DFT results

AM05 gives a (111)-cut slab of Ni₃Fe (about 8 Å thick) an electron work function of 4.79 eV.
PBEsol+D3 gives a neutral gallium monovacancy (next to 2 S and 2 Te) in Ga₂Te₂S in Cc (40-atom cell, from the pure elements) (remark: doubtful: it includes the strain energy of another functional's geometry) an energy of formation of 2.49 eV.
HSE06 hybrid DFT predicts that the SnSi₂Ge₃ (1 0 0) surface in Pmn2₁ (6.1 Å film, hydrogen-capped) has a calculated smallest direct gap of 2.150 eV.
DFT (PBEsol) predicts that the 3C-SiC (1 1 0) surface in F4̄3m (6.2 Å film, hydrogen-capped) has a surface formation energy with respect to the bulk and H₂ molecules of -0.040 J/m².